Relaxed structures from a DFT study of the gas-phase protolysis PtF6 + HN(CH3)2 → Pt(N(CH3)2)F5 + HF

They can include metastable forms and fragments. Learned potentials proposed many of the starting structures.

A free molecule (2 C, 5 F, 6 H, 1 N and 1 Pt atoms, singlet), relaxed in ωB97X-D3(BJ):
15
pbc="F F F"
Pt -0.284 -1.387 -0.219
C -0.983 1.387 0.003
H -0.653 2.417 0.184
H -1.461 1.253 -0.988
H -1.75 1.045 0.726
N 0.094 0.458 0.073
C 1.438 0.837 0.348
H 1.766 0.245 1.225
H 2.058 0.455 -0.487
H 1.54 1.918 0.498
F -1.803 -1.226 0.915
F 1.247 -1.494 -1.343
F 0.799 -1.818 1.285
F -0.653 -3.188 -0.505
F -1.356 -0.902 -1.714

A free molecule (2 C, 5 F, 6 H, 1 N and 1 Pt atoms, triplet), relaxed in ωB97X-D3(BJ):
15
pbc="F F F"
Pt -1.038 -0.35 1.031
C 1.057 -0.944 -0.992
H 1.818 -0.549 -1.678
H 1.511 -1.588 -0.219
H 0.327 -1.574 -1.532
N 0.342 0.115 -0.34
C 0.584 1.498 -0.637
H 1.325 1.61 -1.439
H 0.924 1.997 0.287
H -0.375 1.97 -0.911
F -0.385 1.011 2.135
F -2.219 0.865 0.241
F -2.348 -0.792 2.334
F -1.677 -1.707 -0.086
F 0.156 -1.562 1.808

The products' complex (2 C, 6 F, 7 H, 1 N and 1 Pt atoms, triplet), relaxed in ωB97X-D3(BJ):
17
pbc="F F F"
Pt -0.98 -1.251 -0.104
F 0.318 -2.489 0.407
F -0.577 1.757 1.829
F -1.196 -0.763 1.719
F -2.275 0.012 -0.556
F -0.773 -1.713 -1.893
F -2.331 -2.573 0.091
C 0.268 1.2 -1.265
H -0.3 0.838 -2.132
H -0.325 1.99 -0.766
H 1.243 1.611 -1.565
N 0.443 0.139 -0.314
H -0.951 0.899 1.968
C 1.627 0.102 0.501
H 1.981 1.125 0.692
H 2.402 -0.46 -0.053
H 1.426 -0.425 1.441

The reactants' complex (2 C, 6 F, 7 H, 1 N and 1 Pt atoms, triplet), relaxed in ωB97X-D3(BJ):
17
pbc="F F F"
Pt 1.015 0.976 1.778
F 2.67 0.762 2.578
F 1.063 2.823 2.169
F 0.123 0.658 3.374
F -0.651 1.175 0.893
F 1.825 1.272 0.105
F 0.951 -0.944 1.331
C 0.157 -0.107 -1.965
H 0.089 0.958 -1.664
H 1.225 -0.322 -2.108
H -0.433 -0.281 -2.875
N -0.344 -0.882 -0.875
H 0.268 -1.002 -0.016
C -1.726 -1.223 -0.73
H -2.213 -1.33 -1.709
H -2.202 -0.399 -0.163
H -1.817 -2.136 -0.125
